DFT results

With PBE, we obtain for In4Ga2P3As3 (Cm) an average bond length from Ga to its 4 closest atoms of 2.494 Å.
Calculations on monoclinic InGaO3 (C2/m) with PBE yield an average bond length from Ga to its 4 closest atoms of 1.882 Å.
Calculations on In3AlGa4As8 (Pm) with LDA yield an average bond length from Ga to its 4 closest atoms of 2.456 Å and an average bond length from Al to its 4 closest atoms of 2.450 Å.
Calculations on Ga2Al3P2As3 (Cm) with PBE yield an average bond length from Ga to its 4 closest atoms of 2.443 Å.
With r2SCAN, we obtain for Ga6AsSb5 (Cm) an average bond length from Ga to its 4 closest atoms of 2.624 Å.
Calculations on In2GaAlP2As2 (Pm) with PBE yield an average bond length from Ga to its 4 closest atoms of 2.444 Å and an average bond length from In to its 4 closest atoms of 2.613 Å.
Calculations on In3Ga3Al2Sb8 (Cm) with LDA yield an average bond length from Ga to its 4 closest atoms of 2.654 Å and an average bond length from In to its 4 closest atoms of 2.767 Å.
Calculations on InGaAlPAs2 (Pm) with PBEsol yield an average bond length from Ga to its 4 closest atoms of 2.443 Å and an average bond length from In to its 4 closest atoms of 2.570 Å.